First-principles data

Compound & Symmetry & System & Method & Surface energy σ [J/m²] \\
\hline
Ta3Mo4 & R-3m & (0001) surface, 19.5 Å film & EAM (force field) & 2.7 \\
La$_{2}$Rh$_{2}$In$_{3}$ & #12 & (100) face, film 4.7 angstroms in thickness & MACE-MPA-0 (machine-learned potential) & 0.7 \\